crystal	symmetry	case	theory	result
Al1 Fe1 Nd2 O6	P21/m, no. 11	-	r2SCAN+U	density 6.84 g cm⁻³; ΔE vs. competing phases 22 meV per atom
B2 Ir3 Sc1	P6/mmm, no. 191	ISPIN = 1	r²SCAN	density 13.85 g cm⁻³; atomization energy per atom 6.98 eV atom⁻¹; density of states at the Fermi level 0.26 per eV per atom